SnGe₃Se₂Te₂ in R3m, no. 160, neutral selenium monovacancy (V_Se) (next to 3 Ge and 3 Sn), 32-atom simulation cell, with respect to the elemental phases
functional: vdW-DF-cx
remark: doubtful: it includes the strain energy of another functional's geometry
ΔEf: 2.52 eV

laitakarite (Bi4Se3) in R-3m, neutral Se-on-Bi antisite (next to 3 Bi and 3 Se), 28-atom cell, Se-rich
functional: PET-OMat-S+D3(BJ) (machine-learned potential)
ΔEf: -0.90 eV

ordered Sn₀.₅Ge₀.₅ in Fmmm, no. 69, neutral tin monovacancy (V_Sn), (001) biaxial strain ε = +3%, 36-atom cell, Sn-rich limit
functional: GGA-PBE
ΔEf: 0.83 eV

Nb₃Ir in Pm-3n, no. 223, neutral iridium monovacancy (V_Ir), 32-atom simulation cell, Nb-rich chemical potentials
functional: r²SCAN
ΔEf: 3.62 eV

alpha-tungstic oxide in P4/nmm, no. 129, neutral interstitial tungsten (Wᵢ), 32-atom simulation cell, O-rich chemical potentials
functional: GGA-PBEsol
ΔEf: 12.56 eV

ordered GaP₀.₅Sb₀.₅ in P3m1, no. 156, neutral antisite antimony on the phosphorus sublattice (Sb_P), 36-atom simulation cell, with respect to the elemental phases
functional: GGA-PBE
ΔEf: 0.29 eV

Sc2AlN3 in P-3m1, neutral Al vacancy, 24-atom cell, from the pure elements
functional: r²SCAN
remark: doubtful: it includes the strain energy of another functional's geometry
ΔEf: 8.68 eV

In₆P₄SbAs in Pm, no. 6, neutral indium monovacancy (V_In) (site 1 of 6), 24-atom simulation cell, with respect to the elemental phases
functional: MACE-MPA-0 (machine-learned potential)
ΔEf: 2.98 eV